Simulation summary

1. substitutional In on the Al site near the amorphous Al2O3/bixbyite In2O3(001) interface, 5.7 Å into the amorphous Al2O3 from interface 1, at a site bonded to 6 O: HSE06 (remark: one site in one model; shallow levels aren't counted) charge state q of lowest formation energy for EF from VBM to CBM of bixbyite In2O3 0.00 e